Simulation summary

Ir7Pt (Cmmm), +2.4% biaxial strain in the (010) plane; rSCAN; density of states within about 0.2 eV of the Fermi level: 1.072 states/eV per atom
Pb2FeTaO6 (P4/mmm); GGA-PBE; lattice constant a: 3.988 Å; lattice constant c: 8.247 Å; density: 9.462 g/cm³; mean distance to the nearest neighbour: 2.132 Å; shortest distance from O to its first shell of neighbours: 1.994 Å; longest distance from O to its first shell of neighbours: 2.125 Å
Ga4AlAs5 (Imm2), +1.5% uniaxial strain along [010]; SevenNet-0 (machine-learned potential); volume: 24 Å³ per atom
CTi (Fm-3m, no. 225), on the lattice of HfC; WC; density of states within about 0.2 eV of the Fermi level: 0.176 states/eV per atom; mean Fermi velocity: 5.296 10⁵ m/s